Simulation summary

HfCl₄ adsorbed on the clean m-HfO₂(001) surface, coverage 0.95 per nm², intact by RPBE-D3//r2SCAN+rVV10 (remark: not checked against measurements; partly dissociated, with a bond stretched by over 18%; the surface is metastable, as it has a lower form; a bond of the surface opens) → adsorption energy (negative if bound) -3.02 eV
HNEt2 adsorbed on Ru(0001), with a quarter layer of O in hcp hollows (2×2), coverage 0.99 per nm², intact by vdW-DF2 (remark: not checked against measurements) → adsorption energy (negative if bound) -1.14 eV
CF adsorbate on a fluorinated α-Al₂O₃(0001) slab, 15.3 bridging F atoms/nm², coverage 0.73 per nm², intact by HSE06-D3//r2SCAN+rVV10 (remark: not checked against measurements; at best metastable, as a reacted form is lower in r2SCAN+rVV10) → adsorption energy (negative if bound) -0.14 eV
H adatom on amorphous SiO₂ with 4.1 OH/nm², coverage 0.69 per nm² by HSE06-D3//r2SCAN+rVV10 (remark: the same calculation in r2SCAN+rVV10 missed its lab check; one small patch, and a learned potential made the glass; the surface is metastable, as it has a lower form) → adsorption energy (negative if bound) -0.06 eV, adsorption energy (against half a free H2 molecule) 2.20 eV
ZrCp(NMe2)3 adsorbed on Si(110), with one H on each top Si atom, coverage 0.80 per nm², intact by rev-vdW-DF2//r2SCAN+rVV10 (remark: not checked against measurements) → adsorption energy (negative if bound) -0.59 eV
HBr on beta-Si₃N₄ (0001) having 6.0 NH₂/nm² plus 6.0 NH/nm², coverage 0.67 per nm², intact by HSE06-D3//r2SCAN+rVV10 (remark: not checked against measurements; at best metastable, as a reacted form is lower in r2SCAN+rVV10) → adsorption energy (negative if bound) -0.23 eV
H₂ adsorbed on Mo(110) with an O precoverage of 10.7 nm⁻², 1.12 nm² cell by rev-vdW-DF2 (remark: this method missed its lab check on clean surfaces; the layer has a lower arrangement that the search missed) → adsorption energy (negative if bound) -0.26 eV
HN(CH₃)₂ adsorbed on the Al-terminated RuAl(100) surface by r2SCAN+rVV10//rev-vdW-DF2 (remark: the same calculation in rev-vdW-DF2 missed its lab check) → adsorption energy (negative if bound) -1.22 eV, formation energy (against CH4(g), NH3(g) and H2(g)) 0.90 eV